First-principles data

## near-interface V_O, monoclinic HfO2(001) on amorphous SiO2, 1.5 Å into the monoclinic HfO2 from interface 1, total charge 0, reaction: the O vacancy + H2 → 2 H on its cations
RPBE results
remark: one path at one site in one model; the H2 is bound to the site; not checked against measurements
final-state energy relative to the isolated neutral site and gas-phase H2: -1.07 eV

## regular Ga-O bond near the interface of amorphous Al2O3 on β-Ga2O3(-201), 1.8 Å into the β-Ga2O3 from interface 1, total charge 0, reaction: Ga-O + H2 → Ga-H + H-O
r²SCAN results
remark: one path at one site in one model; an end point may not be fully relaxed; the products have a lower arrangement; not checked against measurements
final-state energy relative to the isolated neutral site and gas-phase H2: 3.11 eV

## an O vacancy near the interface of amorphous HfO2 on amorphous In2O3, 1.0 Å into the amorphous HfO2 from interface 1, total charge 0, reaction: the O vacancy + H2 → 2 H on its cations
HISS results
remark: one path at one site in one model; an end point may not be fully relaxed; may include a change elsewhere in the stack; not checked against measurements
final-state energy relative to the isolated neutral site and gas-phase H2: -0.56 eV

## missing O atom near the interface of amorphous Al2O3 with amorphous In3GaZn2O8, 6.7 Å into the amorphous In3GaZn2O8 from interface 2, total charge 0, reaction: the O vacancy + H2 → 2 H on its cations
HISS results
remark: one path at one site in one model; an end point may not be fully relaxed; may include a change elsewhere in the stack; the path dips below its end; not checked against measurements
final-state energy relative to the isolated neutral site and gas-phase H2: 1.64 eV

## missing O atom near the interface of amorphous HfO2 with amorphous In3GaZn2O8, 1.2 Å into the amorphous HfO2 from interface 2, total charge 0, reaction: the O vacancy + H2 → 2 H on its cations
r²SCAN results
remark: one path at one site in one model; an end point may not be fully relaxed; may include a change elsewhere in the stack; not checked against measurements
final-state energy relative to the isolated neutral site and gas-phase H2: -0.26 eV